[HSE06] bixbyite In2O3 [Ia-3], Hf on In's site next to interstitial O, charge 0, spin 1/2, on the In site with 6 O at a mean 2.19 Å, about C1 symmetry (remark: this charge is never the stable one): spin population summed over all Hf atoms = -0.02 electrons, spin population summed over all In atoms = -0.01 electrons, spin population summed over all O atoms = 1.03 electrons
[DD-PBE0 on HSE06 geometries] beta-Ga2O3 [C2/m, no. 12], nearest-neighbor Li_Ga–Ti_Ga pair, charge +2, spin 3/2, on the Ga site with 4 O at a mean 1.84 Å and the Ga site with 6 O at a mean 2.00 Å, about Cs symmetry, nucleus: Ga with 4 O at 1.82 to 1.89 Å, 3.54 Å from the atom with the most spin, mean of 2 alike (remark: the ground state is unsure; the isotropic part lacks core polarization): ⁶⁹Ga isotropic hyperfine coupling = -25.8 MHz, b(⁶⁹Ga) (axial hf term, A∥ = a + 2b) = 0.42 MHz
[RPBE at r2SCAN's lattice] zinc-blende Si0.5Ge0.5, nearest-neighbor B_Ge–O_i pair, an ordered alloy, charge -1, Cs symmetry, local vibrational mode: the 2nd highest of 11: harmonic wavenumber for a supercell of 64 lattice sites with single-k-point sampling = 742 cm-1
[TASK] regular Si atom (as a self-trapping site) near the interface of SiO2 on Si(001), within a-SiO2, 2.3 Å beyond interface 2, first shell of 4 O (remark: one site in one model; shallow levels aren't counted): thermodynamically stable charge state across the entire band gap of Si = 0.00 e
[HSE06] Si3N4/GaN (polar faces), N atom (bonded to 2 Si at 1.73 to 1.75 Å and 1 Ga at 1.94 Å; 0.0 Å from the defect's centre; 1.2 Å into the amorphous Si3N4 from the interface at the Ga face (0001) of GaN) at an N dangling bond (backed by two Si and one Ga) (charge -1; 1.2 Å into the amorphous Si3N4 from the interface at the Ga face (0001) of GaN) in a stack (remark: one small model of the interface): ground-state IAO charge of N = -1.05 e
[r²SCAN] In-Zn-O in the amorphous phase (In:Zn at. ratio 5:1), In atom (bonded to 5 O; to 6 O without the defect; 2.26 Å from the defect) at an O vacancy (charge +2; the missing O was bonded to 3 In and 1 Zn; nearest metals Zn at 1.3 Å, In at 2.3 Å, In at 2.4 Å, In at 2.9 Å and Zn at 3.2 Å) (remark: such values missed their lab check, which had only other elements; a learned potential made the glass; includes a lasting rearrangement of the glass): indium-115 quadrupolar coupling C_Q = 193 MHz, electric-field-gradient (EFG) asymmetry η = 0.29
[r2SCAN on HSE06 geometries] alpha-quartz SiO2 [P3221], Ga on Si's site next to Zr on Si's site, charge 0, spin 1/2, about C1 symmetry, nucleus: Si with 4 O at 1.60 to 1.62 Å, 3.46 Å from the atom with the most spin (remark: HSE06, which gave the structure, may spread the hole too far): site spin magnetisation (Voronoi-cell integration) = -0.001 electrons
[r2SCAN+rVV10] F-covered GaN(10-10) at a coverage of 8.1 F atoms/nm², starting from the clean surface, periodic surface cell, 0.99 nm² in area (remark: a rebuilt layer, which a real surface needn't reach): number of cleaved back bonds in the supercell = 11